Simulation summary

Compound, System, Theory, Remark, Shortest bond from adsorbate F to surface Hf [Å], Shortest bond from adsorbate Cl to surface O [Å], Maximum change in Cl–F bond length upon adsorption [Å]
ClF3 adsorbed on amorphous HfO2 with 6.7 F per nm², "coverage 0.84 per nm², intact", r2SCAN+rVV10, "partly dissociated, with a bond stretched by over 18%; one small patch, and a learned potential made the glass; the surface is metastable, as it has a lower form; at best metastable, as a reacted form is lower in r2SCAN+rVV10", 2.14, 2.05, 0.334